Compound  Case  Method  Remark  Transition level above valence band of 4H-SiC (+2/+1) [eV]  Transition level below conduction band of 4H-SiC (+2/+1) [eV]  Transition level above valence band of amorphous SiO2 (+2/+1) [eV]  Transition level below conduction band of amorphous SiO2 (+2/+1) [eV]
Si_C near the 4H-SiC(11-20)/SiO$_2$ interface  in 4H-SiC, 3.8 Å from interface 1, site coordinated by 4 Si  DFT-HSE06  one site in one model; one charge is only metastable; this method missed its lab check  -0.17  3.31  2.22  5.25